According to HSE12s, an atomically thin sheet of ZrSnSe4 in #36 (thickness of 2 layers) has an E_vac − E_CBM of 4.07 eV.

At the DFT-PBEsol level, the point defect V_Pt⁰ in a sheet of MnPt3O8 (periodic cell with 36 atoms) (remark: not the ground state) shows an E_vac − E_CBM of 7.11 eV.

At the DFT (r2SCAN) level, the point defect S_Se⁰ (site 3 of 4) in a sheet of Sn3GeS4Se4 (periodic cell with 36 atoms) shows an E_vac − E_CBM of 5.48 eV.

According to mTASK, the (010) surface of Ag2GeSSe2 in Cmc21 (10.7 Å film) has an E_vac − E_CBM of 3.90 eV.

At the DFT (r2SCAN) level, the (010) surface of MgCd5Te6 in Cm (13.7 Å film) shows an E_vac − E_CBM of 3.81 eV.

At the DFT (r2SCAN) level, the (11-20) surface of Cd2In2O5 in R3m (5.3 Å film) shows an E_vac − E_CBM of 4.64 eV.

According to vdW-DF2, Ag2GeS2Te (010) in #44 (17.8 Å thick film) has an E_vac − E_CBM of 5.21 eV.

According to HSE06+D3, a sheet of GeSbTe3 in R-3 (2 layers) has an E_vac − E_CBM of 4.13 eV.

According to WC, the (010) surface of CdPbAsP in Cc (4.3 Å film) has an E_vac − E_CBM of 4.27 eV.

According to BLYP, the (11-20) surface of Ca2H3Br in P-3m1 (11.6 Å film) has an E_vac − E_CBM of 0.75 eV.

At the DFT (r2SCAN) level, the point defect Bi_Pt (next to 3 Se and 3 Te) in a sheet of Pt3Se4Te2 (1 out of 9) (remark: doubtful) shows an E_vac − E_CBM of 4.75 eV.

At the DFT (r2SCAN) level, the (110) surface of BeGeN2 in I-42d (5.9 Å film) shows an E_vac − E_CBM of 3.72 eV.

At the HSE06+D3 level, an atomically thin sheet of HBiSe2O6 in #9 (thickness of 2 layers) (remark: doubtful) shows an E_vac − E_CBM of 1.89 eV.

According to DFT-PBEsol, an atomically thin sheet of ZrTeS4 has an E_vac − E_CBM of 4.80 eV.

According to DFT (r2SCAN), an atomically thin sheet of MoTe2 has an E_vac − E_CBM of 3.93 eV.

According to HSEsol, a (001) film of NaSbS2 (about 11 Å thick) has an E_vac − E_CBM of 4.15 eV.

At the PBEsol+D3(BJ) level, β-LiAlH4 (001) (13.0 Å thick film) shows an E_vac − E_CBM of 2.43 eV.

At the DFT-PBEsol level, Ga3AlP3Sb (11-20) in #160 (6.0 Å thick film) shows an E_vac − E_CBM of 5.00 eV.

According to DFT-PBEsol, CoPTe (001) in #198 (5.8 Å thick film) has an E_vac − E_CBM of 4.59 eV.

According to DFT-PBEsol, SrLaAgSTe2 (010) in #63 (7.2 Å thick film) has an E_vac − E_CBM of 2.96 eV.

According to hybrid DFT (HSE06), CdSnSb2 (110) in #122 (18.4 Å thick film) has an E_vac − E_CBM of 4.22 eV.

According to HSEsol, Zn5Se3Te2 (11-20) in #160 (8.2 Å thick film) has an E_vac − E_CBM of 3.47 eV.

According to WC, MgHg3ZnTe5 (11-20) in #160 (6.8 Å thick film) has an E_vac − E_CBM of 3.73 eV.

According to DFT-PBEsol, In2GaAlTe4 (100) in #121 (4.1 Å thick film) has an E_vac − E_CBM of 4.37 eV.